Calculations on V<sub>2</sub>Se<sub>3</sub> (#2) with r2SCAN yield an intraband plasma frequency of 0.70 eV, an rms band velocity at the Fermi level of 1.37 ×10⁵ m/s, a product of electrical resistivity ρ and carrier mean free path λ of 159 ×10⁻¹⁶ Ω m², a lowest Drude plasma frequency of 0.46 eV, a ħω_p (max) of 0.84 eV and a ρ<sub>0λ</sub> along the best axis of 119 ×10⁻¹⁶ Ω m².
With r2SCAN, we obtain for TlSi<sub>3</sub>BO<sub>8</sub> (#2) a ⟨V<sub>Bader</sub>⟩(Tl) of 29.5 Å3, a ⟨V<sub>Bader</sub>⟩(Si) of 2.7 Å3, a ⟨V<sub>Bader</sub>⟩(B) of 1.1 Å3 and a ⟨V<sub>Bader</sub>⟩(O) of 16.0 Å3.
Calculations on ordered Sr<sub>0.5</sub>Ca<sub>0.5</sub> (#123) with r2SCAN yield a R at λ = 450 nm of 64 %, a R at λ = 550 nm of 76 %, a R at λ = 633 nm of 78 % and a R at λ = 650 nm of 78 %.
With r2SCAN, we obtain for BaPdIn6 (P4/mmm) a R at λ = 450 nm of 63 %, a R at λ = 550 nm of 61 %, a R at λ = 633 nm of 60 % and a R at λ = 650 nm of 59 %.
With r2SCAN, we obtain for ZnAu<sub>4</sub>Ba<sub>7</sub> (#8) a formation energy from the elements of -0.53 eV atom⁻¹.
Calculations on Ho<sub>2</sub>ZnS<sub>2</sub>O<sub>14</sub>Te<sub>2</sub> (#2) with r2SCAN yield a Te 5p orbital occupancy per atom of 1.9, a band center ε_5p − E<sub>VBM</sub> of occupied Te states of -3.88 eV, a S 3p orbital occupancy per atom of 1.2, a band center ε_3p − E<sub>VBM</sub> of occupied S states of -6.63 eV, an O 2p orbital occupancy per atom of 4.9 and a band center ε_2p − E<sub>VBM</sub> of occupied O states of -2.88 eV.
Calculations on PdMgLa<sub>2</sub>O<sub>6</sub> (#148) with r2SCAN shifted to the HSE06 gap yield a static refractive index n(0) of 2.27, an ion-clamped dielectric constant of 5.14, an index of refraction at 589 nm of 2.35, a long-wavelength refractive-index anisotropy of 0.060, a birefringence Δn at 589 nm of 0.065 and an Abbe value of 19.
With r2SCAN, we obtain for Ga<sub>2</sub>CuSc (#63) a wavelength of the reflectance dip of 440 nm and a minimum reflectance of the dip of 49 %.
Calculations on Au<sub>4</sub>Mg (#74) with r2SCAN yield an optical dielectric constant (real part, 633 nm) of -14 and an Im(ε) at 633 nm of 7.1.
With r2SCAN, we obtain for Fe<sub>2</sub>YC<sub>2</sub> (#70) an unscreened free-electron (Drude) plasma energy of 3.15 eV, a smallest principal Drude plasma energy ħω_p of 2.48 eV, an energy of the lowest plasmon mode of 11.69 eV, an α<sub>s</sub> (opaque sample) of 47 %, a VLT (10 nm film) of 24 % and a width of the hyperbolic region of 0.00 eV.
With HSE06, we obtain for monoclinic MnH2Se2O8 (P21/c, monoclinic) a calculated band gap E<sub>g</sub> of 3.91 eV.
With r2SCAN+rVV10 shifted to the HSE06 gap, we obtain for RbGaThBr6 (P-31c) a threshold energy for direct absorption of 1 per micrometer of 4.50 eV, a calculated onset energy in excess of the band gap E<sub>g</sub> of 0.02 eV, a threshold energy for direct absorption of 10 per micrometer of 4.65 eV, an α<sub>dir</sub>(589 nm) of 0.00 per μm and a theoretical maximum power conversion efficiency of a 0.5 μm thick solar cell from direct absorption of 0.0 %.
Calculations on RhNiTeO<sub>6</sub> (#102) with r2SCAN+U yield a K<sub>0</sub> of 213 GPa.
Calculations on PdAu2Sn2 (C2/c) with r2SCAN yield a volume per atom of 19.9 Å3/atom.
Calculations on RbBaDyBr6 (P-31c) with r2SCAN+rVV10 yield an energy separation between the two highest valence bands of 0.00 eV.
With r2SCAN, we obtain for CoHfSi<sub>2</sub> (#71) a density of states at the Fermi energy including spin-orbit interaction of 0.48 per eV per atom and an atomization energy per atom with SOC of 5.64 eV atom⁻¹.
With r2SCAN, we obtain for Ga<sub>4</sub>Pt<sub>6</sub>Ba (#187) a volume per atom of 17.1 Å3/atom.
Calculations on Gd2TcGa6 (Fm-3m) with r2SCAN yield an optical dielectric constant (real part, 633 nm) of 10 and an Im(ε) at 633 nm of 18.
Calculations on FeRh5In4 (P4/mmm) with r2SCAN yield a Fe 3d projected DOS at the Fermi level (states/eV per Fe atom) of 0.43, a Rh 4d projected DOS at the Fermi level (states/eV per Rh atom) of 0.40, an In 5s projected DOS at the Fermi level (states/eV per In atom) of 0.020 and an In 5p projected DOS at the Fermi level (states/eV per In atom) of 0.17.
Calculations on C<sub>12</sub>H<sub>17</sub>NO<sub>2</sub>S<sub>4</sub> (#2) with r2SCAN+rVV10 yield an effective hole mass m<sub>h</sub> parallel to [110] of 4.0 m0, a m*<sub>h</sub> (11° off [1−10]) of 8.1 m0 and a m<sub>h</sub>* (⊥ ab plane) of 43 m0.
With r2SCAN, we obtain for PuMgBa<sub>2</sub>O<sub>6</sub> (#225) a volume per atom of 14.5 Å3/atom.
Calculations on AuCaBa<sub>3</sub> (#221) with r2SCAN yield a wavelength of the reflectance dip of 420 nm and a minimum reflectance of the dip of 42 %.
Calculations on Ga<sub>7</sub>Au<sub>4</sub>La<sub>3</sub> (#12) with r2SCAN yield a volume per atom of 20.8 Å3/atom.
Calculations on Al<sub>2</sub>Ag<sub>5</sub>La (#71) with r2SCAN yield a stiffness matrix element C<sub>44</sub> of 8.7 GPa, a stiffness matrix element C<sub>55</sub> of 43.1 GPa and a stiffness matrix element C<sub>66</sub> of 32.4 GPa.